Calculated properties

Compound	Symmetry	Method	Distance to the next valence band of its spin [eV]
Fr4RbP4	Cm, No. 8	r2SCAN+rVV10	0.53